DFT results

According to GGA-PBEsol, the Cu-Rh-Al compound CuRhAl [Pmmm] has a density of states within about 0.2 eV of the Fermi level of 0.382 states/eV per atom, a mean Fermi velocity of 7.066 10⁵ m/s, a shear modulus (Hill average) of 53.25 GPa, a Young's modulus (Hill average) of 141.7 GPa, a Poisson's ratio (Hill average) of 0.330 and a longitudinal speed of sound in a polycrystal of 5.555 km/s.

According to PBE+D2, Bi2Te3-type indium sesquitelluride [R-3m] (+2.4% (0001) biaxial strain) has a density of states within about 0.2 eV of the Fermi level of 0.291 states/eV per atom.

According to TPSS, the Ni-Ru-Cu-Al compound Ni2RuCuAl2 [P-4m2] has a density of states within about 0.2 eV of the Fermi level of 0.820 states/eV per atom.

At the TPSS level, CoSiC [F-43m] shows a density of states within about 0.2 eV of the Fermi level of 0.426 states/eV per atom and a mean Fermi velocity of 5.211 10⁵ m/s.

At the GGA-PBE level, ZnSiN2 [P-6m2] (remark: doubtful) shows a density of states within about 0.2 eV of the Fermi level of 0.111 states/eV per atom.

At the RPBE level, MoN (molybdenum mononitride) [P6_3/mmc] (+1.6% [0001] uniaxial strain) shows a density of states within about 0.2 eV of the Fermi level of 0.384 states/eV per atom.

According to GGA-PBEsol, niobium molybdenum nitride (NbMoN2) [P3m1] (under an applied pressure of 2 GPa) has a density of states within about 0.2 eV of the Fermi level of 0.605 states/eV per atom.

According to LDA, Mg3GaN [Pm-3m] has a density of states within about 0.2 eV of the Fermi level of 0.287 states/eV per atom.

According to GGA-PBEsol, lead cadmium telluride (PbCdTe2) [R-3m] (+1% (0001) biaxial strain) (remark: doubtful) has a density of states within about 0.2 eV of the Fermi level of 0.100 states/eV per atom.

According to GGA-PBEsol, lithium gold arsenide (LiAu2As2) [I4/mmm] has a density of states within about 0.2 eV of the Fermi level of 0.228 states/eV per atom.

At the WC level, fcc lanthanum metal (remark: doubtful) shows a density of states within about 0.2 eV of the Fermi level of 1.998 states/eV per atom.

At the LDA level, vanadium tin sulfide (VSnS4) [P-3m1] (remark: doubtful) shows a density of states within about 0.2 eV of the Fermi level of 0.314 states/eV per atom and a spin polarisation near the Fermi level of 82.52 %.